Computed values

At the r2SCAN+rVV10 level, indium monotelluride [P-6m2, hexagonal] shows a net magnetization of 0.0 μB/atom. According to DFT (r2SCAN), Cu11Se6 [P-1] has a net magnetization of 0.0 μB/atom. At the DFT (r2SCAN) level, TlSrVO4 [P212121, orthorhombic] shows a net magnetization of 0.0 μB/atom. According to DFT (r2SCAN), Ti10O19 [P-1, triclinic] (remark: the magnetic order is undecided) has a net magnetization of 0.0 μB/atom.